Simulation summary

V8Pd (space group I4/mmm), at 4.5 GPa | DFT-r2SCAN | a: 8.826 Å | c-axis lattice parameter: 3.026 Å | ρ: 7.241 g/cc | average distance from each atom to its closest neighbor: 2.530 Å | minimum first-shell distance around Pd: 2.625 Å | longest center-to-vertex distance in the Pd coordination polyhedron: 3.026 Å
Hf1 Sc1 Zr2 (space group Cmmm) | DFT-PBEsol | a: 6.321 Å | lattice constant b: 8.917 Å | c-axis lattice parameter: 3.139 Å | ρ: 7.618 g/cc | average distance from each atom to its closest neighbor: 3.139 Å
AgCuZnGeTe4 (space group I-4) | DFT-r2SCAN | a: 6.130 Å | c-axis lattice parameter: 12.29 Å | ρ: 5.897 g/cc | average distance from each atom to its closest neighbor: 2.607 Å
Au1 Li1 Nb1 (space group Cmme) | DFT-r2SCAN | a: 3.946 Å | lattice constant b: 4.081 Å | c-axis lattice parameter: 12.62 Å | ρ: 9.705 g/cc | average distance from each atom to its closest neighbor: 2.725 Å | minimum first-shell distance around Nb: 2.838 Å